Simulation summary

According to optB88-vdW//rev-vdW-DF2, CH4_ads on molybdenum (110) (remark: the same calculation in rev-vdW-DF2 missed its lab check) has an adsorbate binding energy (negative = attractive) of -0.16 eV.